Computed values

MgZn3Se3Te (Pmm2) / HISS / volume: 25.0 Å³/atom
ordered Hf0.75Zr0.25Cl2 (R3m) / r2SCAN+D3(BJ) / volume: 20.9 Å³/atom
Ta3Cr (P4/mmm) / PET-OMat-S (machine-learned potential) / volume: 16.6 Å³/atom
Nb2PbC (P63/mmc) / DFT (r2SCAN) / volume: 16.6 Å³/atom